Computed values

r2SCAN+U+rVV10 run on tetragonal Cs2VIBr5 (space group I4mm) finished: formation energy = -1.38 eV per atom
r2SCAN run on rhombohedral PdAg6Au12 (space group R-3) finished: formation energy = -0.06 eV per atom
r2SCAN run on Ni4Ir2GaSi (space group P-4m2) finished: formation energy = -0.31 eV per atom
r2SCAN run on monoclinic Pd8InAl2 (space group C2/m) finished: formation energy = -0.62 eV per atom
r2SCAN run on trigonal Pd3Pt4Au2 (space group P3m1) finished: formation energy = 0.04 eV per atom
r2SCAN run on orthorhombic NbVSi (space group Pnma) finished: formation energy = -0.71 eV per atom
r2SCAN run on monoclinic La2Ru2Sn2C (space group C2/m) finished: formation energy = -0.60 eV per atom
r2SCAN run on hexagonal NaPuO2(CO3) (space group P63/mmc) finished: formation energy = -2.36 eV per atom